At the HSE06 level, Zr4PdAu (#123) shows a V/N of 21 Å³/atom.
At the r2SCAN level, Zr6Co4AgAu (#139) shows a Zr3Co2Au–Zr3Co2Ag mixing energy (P4/mmm endmembers as reference) of 56.12 meV/atom.
At the TASK level, a sheet of MgPbBr4 (P2/m) (2 layers) shows an electron affinity of 2.6 eV.
According to vdW-DF2, the (110) surface plane of Ti2CO (#141) (6.0 Å film) (remark: doubtful: it includes the strain energy of another functional's geometry) has a γ_surf of 2.5 J/m2.
According to PBEsol, the (101) surface plane of PoGa2Se4 (#87) (9.7 Å film) has a γ_surf of 0.4 J/m2.
According to r2SCAN+SOC, the (010) surface of Pt4Pd3 (Immm) (3.9 Å film) has an E_vac − EF of 5.4 eV.
At the PBEsol level, the (10-10) surface of Nb2IrCo3 (P63/mmc) (4.1 Å film) shows an E_vac − EF of 4.1 eV.
At the PET-OMat-S (machine-learned potential) level, TaW4Mo4 (I4/mmm) (remark: without LO-TO splitting) shows a maximum zone-center phonon frequency (no LO-TO splitting) of 265 1/cm.
According to PBEsol, a neutral S vacancy (site 1 of 3) in Ba3Nb2S7 (I4/mmm) (24-atom cell) (remark: doubtful: the average over energy may be far from the value at the Fermi level itself, and can even change the other way) has an average DOS within approximately ±0.4 eV of the Fermi level of 0.471 states/eV per atom.
According to HSE06, a neutral Se vacancy (next to 2 Mg, 3 Pb and 1 Sn) in MgPb2SnSe4 (#2) (32-atom cell) has a calculated maximum bandgap in the neighbourhood of the Fermi energy of 0.794 eV and a calculated E_LUMO − E_HOMO of 0.794 eV.
According to rVV10, the neutral Se self-interstitial in ZrReSe4 (#2) (36-atom cell, from the pure elements) has a formation enthalpy of 1.6 eV.
At the r2SCAN+SOC level, the (101) surface plane of Ag2In2Sn (#127) (7.6 Å film) shows an E_vac − EF of 4.1 eV.
According to GAM, the (110) surface plane of CrRu5Al4 (#123) (8.4 Å film) (remark: doubtful) has a net magnetization of 0.2 μB per atom.
At the r2SCAN level, the (10-10) surface plane of MgScGa (#194) (12.3 Å film) shows a γ_surf of 1.7 J/m2.
According to HSE06, substitutional Zn on the Pd site (site 2 of 3) in Zr3Pd4 (#148) (1 in 16) has a substitution energy of 1.0 eV.
At the PBEsol level, BaCaMo2O8 (#82) (remark: doubtful) shows a hole eff. mass (directional harmonic avg.) of 2.458 m0.
At the vdW-DF3-opt2 level, double perovskite Ca2AlNbO6 shows an electron effective mass m* of 1.39 m0.
At the r2SCAN level, substitutional O on the N site (site 3 of 8) in TaNbN2 (#156) (12.5% O) shows an a-axis lattice constant of 2.958 Å, a c of 22.64 Å, a doped-site bond distance d_avg, averaged over the 6 nearest neighbours of 2.292 Å and a per-atom volume change ΔV/V0 of 0.938 %.
According to HSE06, a neutral Al-on-Ru antisite (site 1 of 2) in Ru2RhCo3Al6 (Pm) (36-atom cell, from the pure elements) (remark: doubtful: it includes the strain energy of another functional's geometry) has a formation enthalpy of 1.9 eV.
At the PBEsol level, MnFe5Ni6 (C2/m) shows an average DOS within approximately ±0.4 eV of the Fermi level of 1.011 states/eV per atom, a spin polarisation of the electronic states near the Fermi level of 0.45 %, a shear modulus (VRH average) of 102.5 GPa, an isotropic Young's modulus in the Voigt–Reuss–Hill (VRH) scheme of 261.1 GPa, a max. atomic spin moment ms of 2.535 μB and a νH of 0.274.
According to v2-sregTM, AcLaS4 (Cm) has an electron effective mass m* of 0.62 m0.
At the mBEEF level, Sc substituting for Y in La2YSnN (P2/m) (1 in 6) shows an average DOS within approximately ±0.4 eV of the Fermi level of 0.731 states/eV per atom.
According to r2SCAN, substitutional Mo on the Ti site in TiPd2Au4 (#12) (1 in 4) has an average DOS within approximately ±0.4 eV of the Fermi level of 0.457 states/eV per atom.
According to r2SCAN, Co substituting for Ru (site 2 of 3) in Y4Ru3Rh (P4/mmm) (1 in 12) has an a-axis lattice constant of 4.801 Å, a c of 6.781 Å, a doped-site bond distance d_avg, averaged over the 8 nearest neighbours of 2.944 Å and a per-atom volume change ΔV/V0 of -0.219 %.